Calculated properties

compound  symmetry  system  functional  remark  result
zinc-blende GaAs  F-43m  interstitial F, charge -1, no free-carrier scattering  r²SCAN + T-matrix and Boltzmann transport  this method missed its lab check on dopants that give free carriers; the defect's scattering is probably a little low  κph (T = 300 K, n_def = 1 × 10¹⁷ cm⁻³) 42.5 W m⁻¹ K⁻¹; lattice thermal conductivity at 300 K for a defect concentration of 1 × 10¹⁸ cm⁻³ 41.7 W m⁻¹ K⁻¹; lattice thermal conductivity κl (300 K, 1e19 defects/cm³) 37.6 W m⁻¹ K⁻¹; κL at 300 K with 1 × 10²⁰ defects/cm³ 24.1 W m⁻¹ K⁻¹; phonon heat conductivity for 1 × 10²¹ defects per cubic centimeter at 300 K 9.44 W m⁻¹ K⁻¹
4H-SiC  -  Mo on the Si site, 4H structure, k site of the Si sublattice, charge state 0, 2S = 2, directional average  HSE06 (partly with r²SCAN force constants) + T-matrix and Boltzmann transport  the same calculation in r2SCAN missed its lab check; leaves out scattering by the defect's spin or reorientation; rough, as it's largely extrapolated to long waves; from a small supercell, whose images affect the defect strongly  phonon heat conductivity for 1 × 10²¹ defects per cubic centimeter at 300 K 63.1 W m⁻¹ K⁻¹
monoclinic Ga2O3  -  Sb on the Ga site, direction-averaged, octahedral Ga position, defect charge +2, N_defect = 1 x 10^20 cm^-3, carrier scattering of phonons omitted  r²SCAN + T-matrix and Boltzmann transport  this method missed its lab check on dopants that give free carriers; the defect's scattering is probably a little low  lattice thermal conductivity κL at 300 K including only the force-constant perturbation of the defect 17.3 W m⁻¹ K⁻¹
ZnInGaO4  R3m, #160  B on the Zn site, ordered structure, charge state +1, phonon-carrier scattering neglected, defect concentration 1×10²⁰ cm⁻³, directionally averaged  HSE06 (partly with r²SCAN force constants) + T-matrix and Boltzmann transport  the same calculation in r2SCAN missed its lab check on dopants that give free carriers; the defect's scattering is probably a little low; the real, disordered material conducts heat much less well  lattice thermal conductivity κL at 300 K including only the force-constant perturbation of the defect 19.1 W m⁻¹ K⁻¹
cubic BAs  F-43m  N on As's site, charge -1, 1 unpaired electron, N relaxed off the site, no free-carrier scattering, 1e20 defects/cm³  r²SCAN + T-matrix and Boltzmann transport  this method missed its lab check on dopants that give free carriers; leaves out scattering by the defect's spin or reorientation  lattice thermal conductivity at 300 K with defect scattering from the mass difference only 231 W m⁻¹ K⁻¹; lattice thermal conductivity κL at 300 K including only the force-constant perturbation of the defect 140 W m⁻¹ K⁻¹
wurtzite AlN  P6_3mc, #186  Bi on the Al site, uncharged defects, concentration 1×10^20 cm^-3  PBEsol (partly with r²SCAN force constants) + T-matrix and Boltzmann transport  the same calculation in r2SCAN missed its lab check  κ_lat perpendicular to c at 300 K 88.1 W m⁻¹ K⁻¹; lattice thermal conductivity along the c axis at 300 K 91.8 W m⁻¹ K⁻¹
rutile GeO2  P42/mnm  N on O's site, charge -1, no free-carrier scattering, 1e20 defects/cm³, averaged over directions  HSE06 (partly with r²SCAN force constants) + T-matrix and Boltzmann transport  the same calculation in r2SCAN missed its lab check on dopants that give free carriers; the defect's scattering is probably a little low  lattice thermal conductivity κL at 300 K including only the force-constant perturbation of the defect 50.2 W m⁻¹ K⁻¹
bixbyite In2O3  Ia-3, #206  Fe on the In site, S6-symmetric In site, charge +2, 3 unpaired electrons, no free-carrier scattering, 1e20 defects/cm³  HSE06 (partly with r²SCAN force constants) + T-matrix and Boltzmann transport  the same calculation in r2SCAN missed its lab check on dopants that give free carriers; the defect's scattering is probably a little low; leaves out scattering by the defect's spin or reorientation; the change in the bonds probably reaches beyond the atoms calculated  phonon thermal conductivity kph at 300 K for a Casimir length of 20 nm 3.44 W m⁻¹ K⁻¹; phonon thermal conductivity kph at 300 K for a Casimir length of 100 nm 5.57 W m⁻¹ K⁻¹; phonon thermal conductivity kph at 300 K for a Casimir length of 1000 nm 9.21 W m⁻¹ K⁻¹